CaAgAsO4 in I-4
functional: HSE12
calculated largest gap near E_F: 3.926 eV
calculated HOMO-LUMO gap: 3.926 eV

MgTi4InN2(11-20) surface in P-6m2, 7.6-Å-thick slab
functional: HISS
remark: doubtful: it includes the strain energy of another functional's geometry
specific surface energy: 1.93 J/m^2

SrCo2GeP in I4mm, Pb_Ge, 1 of 5 replaced
functional: DFT-HSE06
substitutional energy: 1.34 eV

SnBiSe3 in R-3
functional: rev-vdW-DF2
calculated VBM–CBM gap: 0.00 eV

La2Rh4InSn3 in P-4m2, Rh_i^0, simulation box of 30 atoms
functional: DFT-HSE06
electronic DOS in a window of about ±0.4 eV centered on the Fermi energy: 0.430 states/eV per atom

BaMg2Si2(100) surface in I4/mmm, 11.5-Å-thick slab
functional: vdW-DF-cx
electron work function: 2.67 eV

MoSSe in R3m, isolated sheet, 1L
functional: HSE06+D3
average electron effective mass: 0.43 mₑ

Ru2Al3 in I4/mmm, Cu_Al (next to 6 Al and 8 Ru), 1 of 15 replaced
functional: DFT-HSE06
remark: doubtful: it includes the strain energy of another functional's geometry
substitutional energy: 2.65 eV

BaCa2Mg2Sn2(10-11) surface in R-3m, 13.0-Å-thick slab
functional: mBEEF
calculated VBM–CBM gap: 0.00 eV

chalcopyrite CuGaSe2 in I-42d
functional: DFT-HSE06
calculated largest gap near E_F: 1.448 eV
calculated HOMO-LUMO gap: 1.448 eV
measured: band gap = 1.68 eV (chalcopyrite, 300 K)

La3NTeSe in P21/m
functional: r2SCAN+SOC
remark: doubtful: it includes the strain energy of another functional's geometry
formation enthalpy: -1.85 eV per atom

UNi2As2 in P4/nmm, (100) surface, 8.3 Å film
functional: BEEF-vdW
electronic DOS in a window of about ±0.2 eV centered on the Fermi energy: 1.233 states/eV per atom
degree of spin polarisation around E_F: 62.26 %
maximum spin magnetic moment on a single atom: 2.376 Bohr magnetons

Ag9In2Ga in P4/mmm, V_In^0, 24-atom host supercell, chemical potentials taken from the elemental phases
functional: DFT-r2SCAN
formation energy E_f: 0.78 eV

SrCaBi6 in P4/mmm, Ge substituting for Bi (next to 8 Bi and 4 Sr), 1 in 24
functional: HISS
remark: doubtful
electronic DOS in a window of about ±0.4 eV centered on the Fermi energy: 0.426 states/eV per atom

gamma-Mg2GeO4, Sr_Mg, 1 of 8 replaced
functional: mBEEF
remark: doubtful: it includes the strain energy of another functional's geometry
substitutional energy: 2.37 eV

FeCo2Pt(100) surface in I-4m2, 7.2-Å-thick slab
functional: DFT-r2SCAN
electron work function: 4.58 eV

Hf2Ti6C5 in Cm, Mo_Hf (4-fold site), 1 of 4 replaced
functional: r2SCAN+SOC
remark: doubtful: it includes the strain energy of another functional's geometry
substitutional energy: 0.72 eV

Rb6Ag3Cr3Se2Cl16 in P1, two dopants in close proximity
functional: HISS
calculated largest gap near E_F: 1.787 eV
calculated HOMO-LUMO gap: 1.787 eV
total spin magnetic moment of the cell: 9 Bohr magnetons
maximum spin magnetic moment on a single atom: 3.052 Bohr magnetons

Ga2AlNP2 in I-4m2
functional: SOGGA
calculated minimum direct energy gap: 0.558 eV

CaCoGa4 in Cmcm, Ge substituting for Ga (4-fold site), 6.25% Ge
functional: DFT-PBEsol
electronic DOS in a window of about ±0.4 eV centered on the Fermi energy: 0.473 states/eV per atom

Ca2VO3 in Immm, Cl_O (site 1 of 2), 1 of 24 replaced
functional: DFT-r2SCAN
total spin magnetic moment of the cell: 1 Bohr magnetons
maximum spin magnetic moment on a single atom: 2.718 Bohr magnetons

Ga3Al2NP4, thin film exposing the (010) face, ca. 8 Å thick, in the ordered crystal's own setting
functional: DFT-PBEsol
lattice constant a: 9.115 Å
b: 12.30 Å
average distance from each atom to its closest neighbor: 2.152 Å
out-of-plane distance between the outermost atoms: 6.293 Å

CsCl-type ScPd, In_Pd, 1 of 16 replaced
functional: DFT-HSE06
electronic DOS in a window of about ±0.4 eV centered on the Fermi energy: 0.501 states/eV per atom

Sc3VO6 in R-3, Ti_V (site 2 of 2), 1 of 4 replaced
functional: DFT-r2SCAN
substitutional energy: -1.41 eV